Computed values

| crystal | space group | functional | result |
|---|---|---|---|
| Fe3 Rh5 | Cmmm, #65 | r2SCAN meta-GGA | n(Fe 3d) per atom summed over filled states 6.4; Fe 3d-band center vs. E$_{F}$ (occupied states) -3.63 eV; n(Rh 4d) per atom summed over filled states 8.3; Rh 4d-band center vs. E$_{F}$ (occupied states) -2.73 eV |
| Ge1 La6 S5 | C2/m, #12 | r²SCAN+rVV10 | n(La 5d) per atom summed over filled states 2.0; n(La 4f) per atom summed over filled states 0.2; La 4f-band center vs. E$_{F}$ (occupied states) -2.38 eV; n(Ge 4s) per atom summed over filled states 1.3; Ge 4s-band center vs. E$_{F}$ (occupied states) -7.88 eV; n(Ge 4p) per atom summed over filled states 2.9 |
| Ag1 Cl3 Pb1 | Cm, #8 | r²SCAN+rVV10 | n(Ag 4d) per atom summed over filled states 9.9; band center ε_4d − E$_{VBM}$ of occupied Ag states -1.82 eV; n(Pb 6s) per atom summed over filled states 2.0; band center ε_6s − E$_{VBM}$ of occupied Pb states -6.62 eV; n(Pb 6p) per atom summed over filled states 1.3; n(Cl 3p) per atom summed over filled states 5.5 |
| Au4 Ge3 Sn1 Sr2 | P$\bar{4}$m2, #115 | r2SCAN meta-GGA | n(Ge 4s) per atom summed over filled states 1.7; Ge 4s-band center vs. E$_{F}$ (occupied states) -8.50 eV; n(Ge 4p) per atom summed over filled states 3.2; Ge 4p-band center vs. E$_{F}$ (occupied states) -3.17 eV |
| Ag11 La3 | Immm, #71 | r2SCAN meta-GGA | n(La 5d) per atom summed over filled states 2.3; La 5d-band center vs. E$_{F}$ (occupied states) -2.25 eV; n(La 4f) per atom summed over filled states 0.1; La 4f-band center vs. E$_{F}$ (occupied states) -2.10 eV; n(Ag 4d) per atom summed over filled states 9.8; Ag 4d-band center vs. E$_{F}$ (occupied states) -5.00 eV |
| La4Ni3Al16 | P4/mmm | r2SCAN meta-GGA | n(La 5d) per atom summed over filled states 2.9; La 5d-band center vs. E$_{F}$ (occupied states) -2.65 eV; n(La 4f) per atom summed over filled states 0.2; La 4f-band center vs. E$_{F}$ (occupied states) -1.64 eV; n(Ni 3d) per atom summed over filled states 8.9; Ni 3d-band center vs. E$_{F}$ (occupied states) -2.53 eV |
| Ni4 Sc3 Si4 | Immm, #71 | r2SCAN meta-GGA | n(Sc 3d) per atom summed over filled states 2.0; Sc 3d-band center vs. E$_{F}$ (occupied states) -2.35 eV; n(Ni 3d) per atom summed over filled states 8.9; Ni 3d-band center vs. E$_{F}$ (occupied states) -2.33 eV; n(Si 3p) per atom summed over filled states 3.2; Si 3p-band center vs. E$_{F}$ (occupied states) -3.39 eV |
| NaWSbO6 | Imma | r2SCAN meta-GGA | n(W 5d) per atom summed over filled states 3.0; band center ε_5d − E$_{VBM}$ of occupied W states -4.13 eV; n(Sb 5s) per atom summed over filled states 0.6; band center ε_5s − E$_{VBM}$ of occupied Sb states -8.10 eV; n(Sb 5p) per atom summed over filled states 1.0; band center ε_5p − E$_{VBM}$ of occupied Sb states -4.74 eV |
| Pt2 Y6 Zn1 | Immm, #71 | r2SCAN meta-GGA | n(Y 4d) per atom summed over filled states 2.1; Y 4d-band center vs. E$_{F}$ (occupied states) -1.64 eV; n(Pt 5d) per atom summed over filled states 9.0; Pt 5d-band center vs. E$_{F}$ (occupied states) -3.83 eV; n(Zn 3d) per atom summed over filled states 9.9; Zn 3d-band center vs. E$_{F}$ (occupied states) -6.88 eV |
| Al9 Ca2 Ir3 | C2/c, #15 | r2SCAN meta-GGA | n(Ir 5d) per atom summed over filled states 8.3; Ir 5d-band center vs. E$_{F}$ (occupied states) -3.16 eV; n(Al 3p) per atom summed over filled states 2.3; Al 3p-band center vs. E$_{F}$ (occupied states) -3.45 eV |
| Ag1 Rb1 Te3 Ti1 | P2$_{1}$/m, #11 | r²SCAN+rVV10 | n(Te 5s) per atom summed over filled states 1.8; band center ε_5s − E$_{VBM}$ of occupied Te states -11.25 eV; n(Te 5p) per atom summed over filled states 4.7; band center ε_5p − E$_{VBM}$ of occupied Te states -2.71 eV |
| La4 O2 Si1 | Cmcm, #63 | r2SCAN meta-GGA | n(La 5d) per atom summed over filled states 1.9; La 5d-band center vs. E$_{F}$ (occupied states) -2.08 eV; n(La 4f) per atom summed over filled states 0.2; La 4f-band center vs. E$_{F}$ (occupied states) -2.17 eV; n(Si 3p) per atom summed over filled states 2.9; Si 3p-band center vs. E$_{F}$ (occupied states) -1.75 eV |
| In1 Pt6 Rh5 | Cmmm, #65 | r2SCAN meta-GGA | n(In 5p) per atom summed over filled states 2.2; In 5p-band center vs. E$_{F}$ (occupied states) -4.47 eV |
| Ga1 K1 O12 P4 | C2/m, #12 | r2SCAN meta-GGA | n(K 3p) per atom summed over filled states 6.0; band center ε_3p − E$_{VBM}$ of occupied K states -10.40 eV; n(Ga 4s) per atom summed over filled states 0.5; band center ε_4s − E$_{VBM}$ of occupied Ga states -7.86 eV; n(Ga 4p) per atom summed over filled states 0.8; band center ε_4p − E$_{VBM}$ of occupied Ga states -5.66 eV |
| Cu1 Ge1 Si2 Sr2 | Fmmm, #69 | r2SCAN meta-GGA | n(Si 3p) per atom summed over filled states 3.4; Si 3p-band center vs. E$_{F}$ (occupied states) -2.75 eV |
| C$_{24}$H$_{8}$ | Cmc2$_{1}$, #36 | r²SCAN+rVV10 | n(C 2p) per atom summed over filled states 3.1; band center ε_2p − E$_{VBM}$ of occupied C states -5.85 eV; n(H 1s) per atom summed over filled states 0.6; band center ε_1s − E$_{VBM}$ of occupied H states -6.44 eV |
| VN3S2Br2 | P-1 | r²SCAN+rVV10 | n(Br 4p) per atom summed over filled states 5.4; band center ε_4p − E$_{VBM}$ of occupied Br states -2.26 eV |
| C1 N1 Sb1 Zr3 | P$\bar{3}$m1, #164 | r2SCAN meta-GGA | n(Sb 5p) per atom summed over filled states 3.5; Sb 5p-band center vs. E$_{F}$ (occupied states) -3.68 eV; n(N 2p) per atom summed over filled states 4.1; N 2p-band center vs. E$_{F}$ (occupied states) -5.23 eV |
| Cl3 I6 Rb3 Sb2 | P$\bar{3}$m1, #164 | r²SCAN+rVV10 | n(Rb 4p) per atom summed over filled states 6.0; band center ε_4p − E$_{VBM}$ of occupied Rb states -10.73 eV; n(Sb 5s) per atom summed over filled states 1.9; band center ε_5s − E$_{VBM}$ of occupied Sb states -8.15 eV; n(Sb 5p) per atom summed over filled states 2.3; n(I 5p) per atom summed over filled states 5.4 |
| K2NaAgSe2 | Ibam | r²SCAN+rVV10 | n(K 3p) per atom summed over filled states 6.0; band center ε_3p − E$_{VBM}$ of occupied K states -13.80 eV; n(Ag 4d) per atom summed over filled states 9.9; band center ε_4d − E$_{VBM}$ of occupied Ag states -3.15 eV; n(Se 4p) per atom summed over filled states 5.3; band center ε_4p − E$_{VBM}$ of occupied Se states -1.45 eV |
| Bi2 Nb1 Rh2 Sc1 | Pmn2$_{1}$, #31 | r2SCAN meta-GGA | n(Bi 6s) per atom summed over filled states 1.6; band center ε_6s − E$_{VBM}$ of occupied Bi states -11.62 eV; n(Bi 6p) per atom summed over filled states 3.5; band center ε_6p − E$_{VBM}$ of occupied Bi states -3.40 eV |
| In2 S6 Zn3 | P3m1, #156 | r²SCAN+rVV10 | n(Zn 3d) per atom summed over filled states 10; band center ε_3d − E$_{VBM}$ of occupied Zn states -6.87 eV; n(In 5s) per atom summed over filled states 0.9; band center ε_5s − E$_{VBM}$ of occupied In states -7.78 eV; n(In 5p) per atom summed over filled states 1.5; n(S 3p) per atom summed over filled states 4.9 |
| Ga1 Ho6 Ni2 | Immm, #71 | r2SCAN meta-GGA | n(Ga 4p) per atom summed over filled states 2.5; Ga 4p-band center vs. E$_{F}$ (occupied states) -1.84 eV |
| La1 Ni1 Rh1 | Imma, #74 | r2SCAN meta-GGA | n(Rh 4d) per atom summed over filled states 8.3; Rh 4d-band center vs. E$_{F}$ (occupied states) -2.55 eV |
| Ag1 Bi1 Pd14 | P4/mmm, #123 | r2SCAN meta-GGA | n(Bi 6p) per atom summed over filled states 2.9; Bi 6p-band center vs. E$_{F}$ (occupied states) -4.66 eV |
| Pd3 Pt1 | I4/mmm, #139 | r2SCAN meta-GGA | n(Pd 4d) per atom summed over filled states 9.2; Pd 4d-band center vs. E$_{F}$ (occupied states) -2.72 eV; n(Pt 5d) per atom summed over filled states 8.9; Pt 5d-band center vs. E$_{F}$ (occupied states) -3.01 eV |
| Cl6 In1 Sc1 Sr1 | P$\bar{3}$1c, #163 | r²SCAN+rVV10 | n(Sc 3d) per atom summed over filled states 1.5; n(In 5s) per atom summed over filled states 2.0; band center ε_5s − E$_{VBM}$ of occupied In states -1.89 eV; n(In 5p) per atom summed over filled states 0.7; n(Cl 3p) per atom summed over filled states 5.6; band center ε_3p − E$_{VBM}$ of occupied Cl states -2.88 eV |
| Au2 Ti1 Zn3 | C2/m, #12 | r2SCAN meta-GGA | n(Ti 3d) per atom summed over filled states 3.2; Ti 3d-band center vs. E$_{F}$ (occupied states) -1.77 eV; n(Au 5d) per atom summed over filled states 9.7; Au 5d-band center vs. E$_{F}$ (occupied states) -5.41 eV; n(Zn 3d) per atom summed over filled states 10; Zn 3d-band center vs. E$_{F}$ (occupied states) -7.67 eV |
| RbCaCeBr6 | P-31c | r²SCAN+U | n(Rb 4p) per atom summed over filled states 6.0; band center ε_4p − E$_{VBM}$ of occupied Rb states -10.28 eV; n(Ce 5d) per atom summed over filled states 1.6; n(Ce 4f) per atom summed over filled states 1.2; band center ε_4f − E$_{VBM}$ of occupied Ce states -0.14 eV; n(Br 4p) per atom summed over filled states 5.6 |
| Ti2Pt9Zn | P4/mmm | r2SCAN meta-GGA | n(Ti 3d) per atom summed over filled states 2.8; Ti 3d-band center vs. E$_{F}$ (occupied states) -3.09 eV; n(Pt 5d) per atom summed over filled states 9.0; Pt 5d-band center vs. E$_{F}$ (occupied states) -3.69 eV; n(Zn 3d) per atom summed over filled states 10; Zn 3d-band center vs. E$_{F}$ (occupied states) -7.12 eV |
| BaNd2Mn2O7 | I4/mmm | r²SCAN+U | n(O 2p) per atom summed over filled states 5.0; O 2p-band center vs. E$_{F}$ (occupied states) -4.05 eV |
| Na1 O2 Tb1 | I4$_{1}$/amd, #141 | r2SCAN meta-GGA | n(Tb 5d) per atom summed over filled states 1.3; band center ε_5d − E$_{VBM}$ of occupied Tb states -1.79 eV; n(O 2p) per atom summed over filled states 5.0; band center ε_2p − E$_{VBM}$ of occupied O states -1.20 eV |